r²SCAN+rVV10 run on tetragonal BiSr2NaO (space group P4/mmm, no. 123) finished: energy above hull = 21 meV/atom, cohesive energy = 3.83 eV/atom, density = 5.64 g/cm³, formation energy with spin-orbit coupling = -1.732 eV/atom